* anatase (TiO2), Cr substitutional on Ti, charge 0, spin 1, about C2v symmetry, nucleus: Cr with 6 O at 1.77 to 2.06 Å, part of the defect and with the most spin: PBEsol on HSE06 geometries (remark: transition-metal guests' couplings missed their lab check; the orbital term is left out, and may be large) isotropic ⁵³Cr hyperfine coupling constant 26.9 MHz, anisotropic hyperfine constant b of ⁵³Cr (A∥ = a + 2b) -12.0 MHz